First-principles data

- tetragonal P42/nmc phase of ZrO2 in which strontium replaces 6.25% of the cations, filling consecutive cation planes normal to the polar phase's b axis one at a time, and 3.12% of the oxygen atoms are removed for charge balance, Zr30Sr2O62 periodic cell, no epitaxial constraint, relaxed lattice: DFT-PBEsol (remark: the same calculation in r2SCAN+rVV10 missed its lab check) relative energy with respect to the ferroelectric Pca2_1 phase -20.9 meV per formula unit
- clean vicinal Si(001)-2×1 with rebonded SB steps, reaction SiHCl(g) → SiHCl* (addition to dangling bonds; the Si atom bridges the two sites) at two neighbouring rebonded atoms at a step's foot (bare Si and bare Si), 4.73 nm² surface cell: RPBE//r2SCAN+rVV10 (remark: not checked against measurements; a structure isn't fully relaxed; its electronic state is in doubt; the steps were kept buckled, though a level form with spins is lower in some methods) overall reaction energy, from the separated reactants to the product -2.67 eV
- gaseous Mo(NtBu)Br, name: bromo(tert-butylimido)molybdenum: binary-encounter-Bethe (BEB) theory on Hartree-Fock orbitals with an ωB97M-V threshold (remark: not checked against measurements; Hartree-Fock's electronic state may differ from DFT's) total cross section for ionization by electron impact at 8 eV 0.0321 Å², total cross section for ionization by electron impact at 10 eV 0.319 Å², total cross section for ionization by electron impact at 12 eV 1.20 Å², total cross section for ionization by electron impact at 15 eV 3.52 Å², total cross section for ionization by electron impact at 20 eV 8.14 Å², total cross section for ionization by electron impact at 30 eV 14.5 Å²
- Ti [P63/mmc], glide on (0001) with slip vector 1/3[1-100], in-plane biaxial strain of −2% (negative = compressive): PBEsol on r2SCAN geometries (remark: not checked against measurements) γ_usf with in-plane atomic positions held fixed and relaxation along the plane normal 388 mJ/m², γ-surface energy at the full slip vector, atoms relaxed only perpendicular to the slip plane 312 mJ/m²
- decomposition of adsorbed Al(CH3CH(CH2)CH3)3F to adsorbed Al(CH3CH(CH2)CH3)3 and adsorbed F on IrAl(110) terminated by both Al and Ir: harmonic transition-state theory on RPBE//rev-vdW-DF2 (remark: a bond is so stretched that an adsorbate may be little more than its pieces; the barrier may be far too high, as the path may not begin at the reactant's lowest pose) decadic logarithm of the forward rate coefficient in s⁻¹ at 200 °C -2.0, decadic logarithm of the forward rate coefficient in s⁻¹ at 300 °C 0.5, decadic logarithm of the forward rate coefficient in s⁻¹ at 400 °C 2.4
- NiAl [Pm-3m], vacancy-mediated Pt diffusion, Al sublattice, paired with V_Al, rich limits at the elemental references or the onset of spontaneous vacancy formation, other compounds not considered: DFT-r2SCAN (remark: this method missed its lab check; an upper bound; diffusion in real samples may be far faster) activation energy of diffusion with equilibrium vacancies, Ni-rich 2.98 eV, activation energy of diffusion with equilibrium vacancies, Al-rich 4.04 eV
- an O vacancy near the interface of amorphous SiO2 on amorphous InGaZnO4, 5.4 Å into the amorphous InGaZnO4 from interface 1, at a site bonded to 2 Ga + 1 In + 1 Zn, Fermi level at the VBM of amorphous InGaZnO4, against O2 molecules: DFT-HSE06 (remark: one site in one model; not checked against measurements) defect formation energy in charge state 0 4.11 eV
- hydroxylated (-111) surface of monoclinic HfO2 with 2.3 terminal and 2.3 bridging OH groups per nm², surface Hf atom (bonded to 6 O, and to S of the adsorbate; 1.6 Å below the adsorbate-free surface's top heavy atom) beside intact adsorbed thiophene, adsorbed at an areal density of 0.76/nm²: r2SCAN ΔSCF on r2SCAN+rVV10 geometries (remark: its lab check passed, but had no case like this; its calibration, in a metal, may not carry over; less sure for a transition metal in a compound) Hf 4f7/2 XPS binding energy referred to the vacuum level of the surface before adsorption and calibrated to a single measured peak 21.53 eV
- bare Pt(111), one impact of a neutral 6.8 eV Xe atom, incident at 30° from the normal, on a line that passes 1.11 Å from Pt at the top and 1.77 Å from Pt at the top, slab at 0 K, depths below the host's highest atom, negative above it: r2SCAN molecular dynamics (remark: one trajectory, not a mean) projectile kinetic energy at 159.7 fs 1.59 eV, projectile kinetic energy at 201.7 fs 1.95 eV, projectile kinetic energy at 237.7 fs 2.03 eV, projectile kinetic energy at 309.7 fs 1.97 eV, projectile kinetic energy at 345.7 fs 1.93 eV
- bare Ir(111) facet, reaction OH* → O* + H* (ligand's decomposition on a metal; following H2O → OH* + H), 1.02 nm² surface cell: transition-state theory on r2SCAN+rVV10 base-10 logarithm of the barrier-crossing rate constant in s⁻¹ at 100 °C 1.3, base-10 logarithm of the barrier-crossing rate constant in s⁻¹ at 200 °C 3.7, base-10 logarithm of the barrier-crossing rate constant in s⁻¹ at 300 °C 5.4, base-10 logarithm of the barrier-crossing rate constant in s⁻¹ at 400 °C 6.5
- a-Al2O3 on a-InGaZnO4, O atom (bonded to 3 Al at 1.77 to 1.82 Å; 1.4 Å into the amorphous Al2O3 from the interface) in a stack: HSE06 ΔSCF (remark: atoms' shifts narrowly missed their lab check; one small model of the interface; the band offset between the layers probably has the wrong sign) oxygen 1s binding energy minus its average over the interior of the amorphous InGaZnO4 layer 1.26 eV
- Mo(NH3)F6_ads → MoF6_ads + NH3_ads on Mo2N(001) (β phase, Mo/N surface termination): optB88-vdW//rev-vdW-DF2 (remark: the same calculation in rev-vdW-DF2 missed its lab check) activation energy (Ea) relative to the adsorbed reactant state 1.02 eV